Computed values

We ran r2SCAN+rVV10 on Co_2 on clean monoclinic HfO2(-111) (lowest-lying isomer found, unreacted with the support) (remark: this method missed its lab check; the reference is hcp Co, though this method puts fcc lower) and found that its energy per metal atom referenced to the bulk phase of the metal is 2.15 eV.
When antisite Pd on the Si sublattice (PdSi) in orthorhombic PdSi (space group Pnma, #62) is calculated with PBEsol + dilute-defect thermodynamics (remark: not checked against measurements), the low-temperature effective formation energy at exact stoichiometry is 1.60 eV.
We ran scalar-relativistic CCSD(T) on the H + Cu system (two neutral atoms in free space) (collision: head-on, energy: CM frame, electronic state: lowest found) (remark: not checked against measurements) and found that its turning-point distance for a collision energy of 1 eV is 0.981 Å, its turning-point distance for a collision energy of 3 eV is 0.912 Å, its turning-point distance for a collision energy of 10 eV is 0.771 Å, its turning-point distance for a collision energy of 30 eV is 0.600 Å, its turning-point distance for a collision energy of 100 eV is 0.418 Å and its turning-point distance for a collision energy of 300 eV is 0.2812 Å.
We ran DD-RSH-CAM on a Pb substitutional on In (PbIn) in bixbyite In2O3 (space group Ia-3, #206) (substitutional on Wyckoff letter d (multiplicity 24), surrounded by 6 oxygen atoms averaging 2.19 Å away) and found that its d_min(Pb–O), q = +1 is 2.12 Å and its off-centre displacement of the Pb atom at charge +1 is 0.01 Å.